DFT results

| Crystal | Space group | System | Method | Remark | Surface energy [J/m2] |
|---|---|---|---|---|---|
| ZrOSe | P4/nmm | (100) surface, 7.3 Å film | PBE | doubtful: it includes the strain energy of another functional's geometry | 0.8 |